Simulation summary

When CaF$_2$ (110) on Sr$_2$Ta$_2$O$_7$ (010) is calculated with r2SCAN+rVV10, the work of interfacial separation is 1.51 J m⁻², the shortest interatomic distance across the interface is 2.47 Å and the dipole potential step across the interface is -1.01 eV. When Ag$_3$Sn (001) on ZnSb$_2$O$_6$ (100) is calculated with r2SCAN+rVV10 (remark: this method failed a lab check: work of separation), the work of interfacial separation is 1.27 J m⁻². When Sc$_2$O$_2$S (0001) on CrSBr (001) is calculated with r2SCAN+rVV10, the work of interfacial separation is 0.220 J m⁻², the shortest interatomic distance across the interface is 3.23 Å and the dipole potential step across the interface is 0.0268 eV. We ran r2SCAN+rVV10 on KZnF$_3$ (110) on SiGe (110) and found that its work of interfacial separation is 1.51 J m⁻², its shortest interatomic distance across the interface is 1.66 Å and its dipole potential step across the interface is -0.207 eV. When LuMg (100) on Hf (10$\bar{1}$0) is calculated with r2SCAN+rVV10, the work of interfacial separation is 2.84 J m⁻², the shortest interatomic distance across the interface is 2.91 Å and the work function of LuMg minus that of Hf is -0.766 eV. When rhombohedral Al$_2$O$_3$ (01$\bar{1}$2) on SrZn$_2$P$_2$ (0001), coincidence cell 2 is calculated with r2SCAN+rVV10, the work of interfacial separation is 1.01 J m⁻², the shortest interatomic distance across the interface is 2.05 Å and the dipole potential step across the interface is -0.359 eV. When NbC (100) on Pa (101) is calculated with r2SCAN+rVV10, the work of interfacial separation is 3.26 J m⁻², the shortest interatomic distance across the interface is 2.44 Å and the work function of NbC minus that of Pa is 0.174 eV. When Cs (100) on HfMo$_2$ (100), coincidence cell 2 is calculated with r2SCAN+rVV10, the work of interfacial separation is 0.978 J m⁻², the shortest interatomic distance across the interface is 3.70 Å and the work function of Cs minus that of HfMo$_2$ is -1.69 eV. When AuZn (100) on ZnO (10$\bar{1}$0) is calculated with r2SCAN+rVV10 (remark: this method failed a lab check: work of separation), the work of interfacial separation is 1.92 J m⁻². When Os (0001) on ZrRu (111) is calculated with r2SCAN+rVV10, the work of interfacial separation is 4.71 J m⁻², the shortest interatomic distance across the interface is 2.57 Å and the work function of Os minus that of ZrRu is 1.44 eV. We ran r2SCAN+rVV10 on Li$_2$O (111) on cubic CuI (111)A and found that its work of interfacial separation is 0.417 J m⁻², its shortest interatomic distance across the interface is 1.94 Å and its dipole potential step across the interface is -1.33 eV. We ran r2SCAN+rVV10 on LiF (100) on SrSnO$_3$ (010) and found that its work of interfacial separation is 1.22 J m⁻², its shortest interatomic distance across the interface is 2.00 Å and its dipole potential step across the interface is -0.818 eV.